DFT results

| crystal | symmetry | system | theory | remark | result |
|---|---|---|---|---|---|
| Li2O | Fm-3m | +4.5% uniaxial strain along [001], other dimensions held | GGA-PBEsol | - | strain energy Es 10.16 meV per atom; tension-positive uniaxial stress 8.865 GPa |
| CsIF6 | R-3 | +2% biaxial strain in the (10-10) plane, other dimensions held | LDA | - | strain energy Es 2.373 meV per atom; mean in-plane normal stress in the tension-positive convention 1.091 GPa |
| Ba₂LaTaO₆ | R-3 | +1.6% uniaxial strain along [1-100] | HSE06 | doubtful: a reported test of magnetic order or of stability may not show what is said of it | strain energy Es 0.596 meV per atom |
| KAgO₂ | C2/c | +1% biaxial strain in the (001) plane | r2SCAN+D4 | - | strain energy Es 0.644 meV per atom; mean in-plane normal stress in the tension-positive convention 0.526 GPa |